Calculated properties

K3NaCu4Se4 (Pmm2)
functional: optB86b-vdW
density: 3.78 g/cc
E_compound − E_competing phases: 91 meV/atom

wurtzite GeSi
functional: r2SCAN meta-GGA
density: 3.93 g/cc
E_coh: 4.25 eV atom⁻¹

HfMo6S8 (R-3, No. 148)
functional: r2SCAN meta-GGA
density: 6.45 g/cc
E_compound − E_competing phases: 44 meV/atom
E_coh: 5.15 eV atom⁻¹

SrSi4O9 (Ima2)
functional: r2SCAN meta-GGA
density: 2.88 g/cc
E_compound − E_competing phases: 41 meV/atom
E_coh: 6.36 eV atom⁻¹

Cs6ZnSb2Te (R-3m, No. 166)
functional: r2SCAN+rVV10
density: 3.83 g/cc
E_compound − E_competing phases: 8 meV/atom
E_coh: 2.22 eV atom⁻¹

LiPt2Al (Fm-3m, No. 225)
functional: r2SCAN+rVV10
density: 13.40 g/cc
E_compound − E_competing phases: 18 meV/atom
E_coh: 5.37 eV atom⁻¹
electronic DOS g(EF): 0.48 per eV per atom

Sc5Te4Se4 (P1)
functional: r2SCAN+rVV10
density: 4.95 g/cc
E_compound − E_competing phases: 66 meV/atom
E_coh: 4.82 eV atom⁻¹
electronic DOS g(EF): 0.29 per eV per atom

SrNdCu4 (C2/m, No. 12)
functional: r2SCAN meta-GGA
density: 6.49 g/cc
electronic DOS g(EF): 0.546 per eV per atom

Mg5Ni2O8 (Immm)
functional: r2SCAN+U
density: 4.23 g/cc
E_compound − E_competing phases: 3 meV/atom

RhGeP (Pmn21, No. 31)
functional: r2SCAN meta-GGA
density: 7.25 g/cc
E_compound − E_competing phases: 55 meV/atom
E_coh: 4.74 eV atom⁻¹
electronic DOS g(EF): 0.20 per eV per atom

MnFeSi2 (Fm-3m, No. 225)
functional: r2SCAN meta-GGA
density: 6.70 g/cc
E_compound − E_competing phases: 131 meV/atom
E_coh: 4.51 eV atom⁻¹
electronic DOS g(EF): 0.56 per eV per atom

TiTaWC3 (P3m1)
functional: r2SCAN meta-GGA
density: 11.79 g/cc
E_compound − E_competing phases: 136 meV/atom
E_coh: 7.77 eV atom⁻¹
electronic DOS g(EF): 0.35 per eV per atom